PBEsol run on MgZnO₂ (space group P3m1), -1.5% biaxial strain in the (0001) plane finished: strain normal to the (0001) plane = 1.659 %
r2SCAN run on SnSi3 (space group P3m1), -2.4% biaxial strain in the (0001) plane finished: strain normal to the (0001) plane = 0.847 %